DFT results

Compound, Symmetry, Case, Functional, Remark, Result, measured
YAu2Si2, I4/mmm, -, r²SCAN, -, width of the hyperbolic range of photon energy 0.00 eV; chroma C* 2; lightness L* 76; redness a* -2; yellowness b* -1; least plasma energy over polarisations 4.92 eV, -
Ca3BN3, #123, -, G0W0@r2SCAN, -, "electrons' onset of fast impact ionisation by G0W0 6.49 eV; calculated band gap by G0W0, as the ionisation rates use it 1.71 eV; holes' onset of fast impact ionisation by G0W0 12.0 eV; lifetime of electrons 15 eV above the conduction bottom by G0W0 0.55 fs", -
KCuZrTe3, Pnma, -, r²SCAN, -, formation energy -0.96 eV per atom, -
ScNbSi(210) slab, #62, -, r²SCAN, -, surface energy 1.70 J/m², -
Dy2CO(001) slab, #141, -, r²SCAN, -, surface energy 1.11 J/m², -
AlGeTe3, #162, -, HSE06, -, calculated band gap 1.66 eV, -
W3Se5S, C2/m, -, r2SCAN+rVV10, -, net magnetic moment 0.00 μB per atom, -
Ba4Sn2Bi5, #139, -, "r2SCAN, for the best-conducting or the mean polarisation", above a zero of ε1 at 3.32 eV that is too damped to count, energy of the lowest plasmon for the best-conducting or the mean polarisation 9.66 eV, -
brannerite-type copper metavanadate, #12, -, r²SCAN, -, formation energy -2.12 eV per atom, -
Sc2MgZn3, P4/mmm, (112) surface, r²SCAN, -, surface energy 1.34 J/m², -
silver thioarsenite, #161, -, HSE06, -, calculated band gap 2.08 eV, band gap = 2.0 eV (approximate)
NbO2I, #62, -, r2SCAN+D4, -, bulk modulus 40 GPa, -
La4HgTe3, #65, -, r2SCAN+rVV10, -, formation energy -1.52 eV per atom, -
Bi3AlO6, #36, -, r2SCANh, -, volume 15.2 Å³ per atom, -
Cd3InAlO6, #160, -, "r2SCAN, harmonic", -, "lowest optical phonon at Γ (negative if imaginary) by r2SCAN 26 cm⁻¹; highest phonon at Γ without the LO shift by r2SCAN 717 cm⁻¹; lowest phonon among the waves that double the cell (negative if imaginary) by r2SCAN 15 cm⁻¹; most imaginary phonon (negative, or 0 if there is none) by r2SCAN 0 cm⁻¹; top of the phonon spectrum by r2SCAN 767 cm⁻¹; mean phonon frequency by r2SCAN 318 cm⁻¹", -
Ag4TeSe5(231) slab, #87, -, r2SCAN+rVV10, -, work function 5.19 eV, -